Calculated properties

Formula & Space group & System & Functional & Remark & Result \\
\hline
InGa2P3 & Cmc21 & - & DFT-PBE & - & m_e* 0.08 m₀ \\
CaAu₂ZrSe₄ (calcium gold zirconium selenide) & I4̄m2, tetragonal & - & PET-OMAD-S (machine-learned potential) & without LO-TO splitting & highest phonon wavenumber at q = 0 (without LO–TO splitting) 288 cm^-1 \\
Bi₂ScAlO₆ (bismuth scandium aluminum oxide) & P4/mmm, tetragonal & under 16 GPa & DFT-PBE & doubtful & directional harmonic mean hole mass ⟨1/m_h*⟩⁻¹ 1.327 m₀ \\
Li₂Cu₄BiAsO₈ & P4mm, tetragonal & at the lattice parameters of Li₂Pd₄BiAsO₈ & DFT-PBE & doubtful & density of states N(E) averaged over approximately E_F ± 0.4 eV 0.367 states/eV per atom \\